Sb at an Ir site in a-Ir<sub>45</sub>Ta<sub>55</sub>, mean of the per-site values / RPBE on r2SCAN geometries (remark: not checked against measurements; a learned potential made the glass; only 2 sites gave a value) / substitution energy relative to bulk Sb and bulk Ir: 1.71 eV
Rh_Ti defect at a depth of 4.6 Å in Si/Ti-terminated C54-TiSi<sub>2</sub>(131), axis convention a < b < c / RPBE on rescaled rev-vdW-DF2 geometries (remark: the same calculation in rev-vdW-DF2 missed its lab check on pure metals) / Rh-for-Ti substitution energy vs. solid rhodium and titanium: 0.28 eV